Computed values

r2SCAN predicts that LiTcO4 in Cmcm has a median energy of the optical transitions of 6.713 eV.
PBEsol gives GaGd₄Hg₂Pt in Pmmm, #47 a lowest optical phonon at the zone centre (negative if imaginary) of 14.02 cm⁻¹.
r²SCAN+D3(BJ) gives C8H7BrO2 in P-1 (at 6 GPa) (remark: without LO-TO splitting) a highest zone-center phonon of 3262 cm⁻¹.
r2SCAN predicts that AgCu₄Ga in Cmmm, #65 (on the lattice of Au4AgGa) has a calculated band gap of 0.0 eV.
vdW-DF2 gives MoS₅TeW₂ in P3m1, #156 (remark: doubtful: it includes the strain energy of another functional's geometry) a formation energy of -0.6 eV per atom.
AM05 gives CdHgMgTe₄Zn in Pmm2, #25 a hole mass (harmonic mean over directions) of 0.178 m_e.
PBEsol predicts that AsF₃Ge₃O₄ in R3, #146 has a calculated smallest direct gap of 3.776 eV.
PBEsol+D3 gives AlNaO₂ in P6₃/mmc, #194 an electron effective mass of 0.36 electron masses.
LAK gives Sc2NiAl4Ge2 in I4/mmm a density of states within about 0.2 eV of the Fermi level of 0.322 states/eV per atom.
PBEsol gives a sheet of Mo2S2SeTe (remark: doubtful) an electron affinity of 4.3 eV.
r2SCAN predicts that Ba₂O₇Ru₂ in Fd3̄m, #227 has a density of 6.430 g/cm³, a mean distance to the nearest neighbour of 2.077 Å, a lattice constant a of 10.68 Å and a mean distance from the Ba site to its 2 nearest neighbours of 2.311 Å.
PET-OMat-S (machine-learned potential) gives InNi₂Pd in P4/mmm, #123 (remark: without LO-TO splitting) a highest zone-center phonon of 228 cm⁻¹.